Computed values

Task: estimate the EAM (force field) result for PdAuCu3 [C2/c].
Answer: lowest Γ-point phonon frequency excluding acoustic modes (imaginary reported as negative) 48.75 cm⁻¹

Q: What does DFT-HSE06 give for a (11-20)-oriented surface of ScZr2Rh4Zn [R-3m] (4.5 Å film)?
A: The electronic DOS in a window of about ±0.2 eV centered on the Fermi energy is 0.336 states/eV per atom.

Q: What does DFT-PBEsol give for Zn2SnGeW2O12 [P-3]?
A: The average volume per atom is 10.7 Å³ per atom.

Q: What does HSE06@PBE give for a neutral Sn vacancy in Mg2SnGeN4 [Pc] (32-atom cell) (remark: doubtful)?
A: The computed widest DOS gap near the Fermi level E_F is 1.423 eV.

Task: estimate the r2SCAN+D4 result for neutral Vac_Se (site 2 of 3) in CdZn5S3Se3 [Cm] (36-atom cell, from the pure elements).
Answer: formation energy E_f 4.11 eV

Task: estimate the DFT-PBEsol result for Zn_Cu (next to 5 Al, 2 Cu and 3 Pt) in Pt2Cu3Al4 [P2/m] (1 in 12).
Answer: substitution energy E_sub 0.26 eV

Q: What does vdW-DF-C09 give for LaPdGa2Ge [C2]?
A: The electronic DOS in a window of about ±0.4 eV centered on the Fermi energy is 0.272 states/eV per atom.

Q: What does DFT-PBEsol give for a neutral H interstitial in La2IrPt3Ga4 [P-4m2] (30-atom cell)?
A: The electronic DOS in a window of about ±0.4 eV centered on the Fermi energy is 0.547 states/eV per atom.

Q: What does DFT-r2SCAN give for neutral H_i in Hf10PtSb5 [C2] (32-atom cell)?
A: The maximum host-atom displacement is 0.056 Å.

Task: estimate the DFT-HSE06 result for a (100)-oriented surface of HfTaNb [I4mm] (6.7 Å film).
Answer: workfunction 3.36 eV

Task: estimate the DFT-PBEsol result for NiAs-type aluminum phosphide [P63/mmc].
Answer: electronic DOS in a window of about ±0.2 eV centered on the Fermi energy 0.182 states/eV per atom and ⟨v_F⟩ 5.728 10⁵ m/s

Task: estimate the r2SCAN+SOC result for Rh2ZnSn4 [R-3m].
Answer: electronic DOS in a window of about ±0.4 eV centered on the Fermi energy 0.408 states/eV per atom

Task: estimate the DFT-r2SCAN result for Nb substituting for In in chalcopyrite CuInS2 [I-42d] (1 in 8).
Answer: substitution energy E_sub 0.33 eV

Q: What does r2SCAN+rVV10 give for Al substituting for Zn (site 1 of 3) in Cd3HgZn3Te7 [R3m] (1 in 9)?
A: The computed widest DOS gap near the Fermi level E_F is 0.473 eV and the computed energy gap between occupied and unoccupied states is 0.000 eV.

Q: What does DFT-HSE06 give for a (10-10)-oriented surface of Cd5ZnS2Se4 [P31m] (6.3 Å film)?
A: The computed energy gap is 2.74 eV.

Task: estimate the HISS result for TiCu3 [P63/mmc].
Answer: electronic DOS in a window of about ±0.4 eV centered on the Fermi energy 0.626 states/eV per atom

Task: estimate the DFT-r2SCAN result for a (11-20) film of Zr3C (about 8 Å thick, with Hf for the outermost Zr).
Answer: electronic DOS in a window of about ±0.2 eV centered on the Fermi energy 1.020 states/eV per atom

Q: What does DFT (LDA) give for Bi substituting for Ti in TiPdSi [Pnma] (1 in 8) (remark: doubtful: it includes the strain energy of another functional's geometry)?
A: The substitution energy E_sub is 4.10 eV.

Task: estimate the DFT-HSE06 result for RuRh2Co2Al5 [Cm].
Answer: computed energy gap 0.00 eV

Task: estimate the DFT-PBEsol result for a (010)-oriented surface of TaW2Mo [Imm2] (9.0 Å film).
Answer: surface formation energy 3.26 J/m2

Q: What does DFT-r2SCAN give for a (100)-oriented surface of CuMoO4 (copper molybdate) [Cmcm] (8.4 Å film) (remark: doubtful)?
A: The magnetization M is 0.14 μ_B/atom.

Q: What does DFT-r2SCAN give for Ca3La6B2CSn3 [C2/m]?
A: The density is 5.244 g/cm³, the average nearest-neighbor distance is 2.779 Å, the cell length a is 12.75 Å, the lattice parameter b is 7.396 Å, the c is 9.024 Å and the β angle of the conventional unit cell is 90.21 °.

Task: estimate the DFT-PBEsol result for NbMoN [P4/nmm].
Answer: elastic stiffness constant C33 552.1 GPa, elastic stiffness constant C44 136.2 GPa, Poisson's ratio ν_H in the Hill approximation 0.265, longitudinal wave velocity of the polycrystalline aggregate 7.679 km/s, transverse wave speed c_T in a polycrystalline solid 4.345 km/s and θ_D from the mean sound velocity 625.4 K

Task: estimate the DFT-r2SCAN result for a (11-20)-oriented surface of Ta2NbSiC4 [P3m1] (8.2 Å film).
Answer: electronic DOS in a window of about ±0.2 eV centered on the Fermi energy 0.359 states/eV per atom

Q: What does DFT-HSE06 give for neutral Vac_Br in Sr4BiTe2Br [I4/mmm] (32-atom cell)?
A: The computed widest DOS gap near the Fermi level E_F is 0.574 eV, the computed energy gap between occupied and unoccupied states is 0.574 eV, the net spin magnetic moment per cell is 1 μB and the maximum site-projected spin moment is 0.030 μB.

Q: What does DFT-r2SCAN give for a (001)-oriented surface of Co4GaSe8 [F-43m] (15.0 Å film)?
A: The average nearest-neighbor distance is 2.343 Å, the extent of the slab's atomic coordinates along the surface normal is 12.89 Å and the minimum nearest-neighbour distance is 2.234 Å.

Q: What does DFT-r2SCAN give for Fe_Cu in chalcopyrite copper gallium telluride (1 in 8)?
A: The cell length a is 6.044 Å, the c is 12.03 Å, the average distance from the impurity site to the 4 nearest atoms is 2.595 Å and the lattice volume change on a per-atom basis is 0.441 %.

Q: What does DFT-r2SCAN give for Pd_Cu (site 1 of 2) in Cu (copper) [C2/m] (1 in 27)?
A: The electronic DOS in a window of about ±0.4 eV centered on the Fermi energy is 0.267 states/eV per atom.

Q: What does DFT-HSE06 give for a (100)-oriented surface of Nb4Au [C2/m] (6.7 Å film)?
A: The computed energy gap is 0.00 eV.

Q: What does DFT-PBEsol give for TiTa2NbC4 [I-4m2]?
A: The incompressibility is 321 GPa.

Q: What does rVV10 give for a sheet of HfPt2S6 [R-3] (3 layers)?
A: The direction-averaged hole mass m_h (harmonic mean) is 0.860 m0.

Q: What does DFT-HSE06 give for WAlO4 [C2/m]?
A: The computed widest DOS gap near the Fermi level E_F is 2.335 eV and the computed energy gap between occupied and unoccupied states is 2.335 eV.